Calculated properties

(110)-oriented Al2PSb surface in I-42d, film thickness 10.3 Å / HSE06 hybrid DFT / calculated energy gap: 1.30 eV
(110)-oriented intermetallic NbRu5Al4 surface in P4/mmm, film thickness 4.3 Å / HSEsol+SOC / calculated energy gap: 0.00 eV
sodium silver gold telluride Na2AgAuTe2 in P-6m2, (11-20)-oriented surface, film thickness 4.7 Å / HSE06 hybrid DFT / calculated energy gap: 2.02 eV
intermetallic Pd2Au4In3, (001) film, ~8 Å thick, indexed on the ordered crystal's axes, outermost In replaced by Sn / WC / calculated energy gap: 0.00 eV
(100)-oriented intermetallic TaNi4Ga surface in C2/m, film thickness 6.4 Å / HISS / calculated energy gap: 0.00 eV
CaPd2GeSi in I4mm, (100) surface, 4.2 Å film / r2SCAN meta-GGA / calculated energy gap: 0.00 eV
Sr3Ca3SnSi2 in P-62c / HSE06 hybrid DFT / calculated energy gap: 0.38 eV
(111)-oriented intermetallic CrCo3 surface in Pm-3m, film thickness 6.0 Å / DFT (PBEsol) (remark: doubtful) / calculated energy gap: 0.00 eV
(100)-oriented intermetallic PtPb2 surface in I4/mcm, film thickness 13.9 Å / HSE06 hybrid DFT / calculated energy gap: 0.00 eV
Fe12Pd3Pt in Im-3m / DFT (PBEsol) / calculated energy gap: 0.00 eV
gold gallium antimonide Au2Ga2Sb in P63/mmc / HSE06 hybrid DFT / calculated energy gap: 0.00 eV
Hf2S3Se in P21/m, sheet, 2 layers / MGGAC / calculated energy gap: 1.52 eV